Simulation summary

Calculations on an atomically thin sheet of WSe2 (two layers, turned 180°, Se over a hollow) with HSE06@PBE yield an IP of 5.2 eV. With DFT (PBE), we obtain for PbSnSTe (P4/mmm) a mean atomic volume of 31 Å³/atom. Calculations on trigonal GaAlAs2 (P3m1) (3 + 3 superlattice) with GFN1-xTB (tight binding) yield a bulk elastic modulus of 61 GPa. Calculations on tetragonal Ta2Zr2C2PN (P4/mmm) (2 + 2 superlattice) with DFT (PBEsol) yield a D_calc of 9.891 g/cm^3, a ⟨dNN⟩ of 2.239 angstrom, an a of 3.306 angstrom, a cell parameter along the c axis of 18.84 angstrom, an average nearest-neighbor distance around N (CN = 6) of 2.282 angstrom and an average nearest-neighbor distance around P (CN = 6) of 2.422 angstrom.